First-principles data

[WC] ordered MoSi0.5Ge1.5 in C2 (remark: doubtful: it includes the strain energy of another functional's geometry): ΔHf = -0.16 eV/atom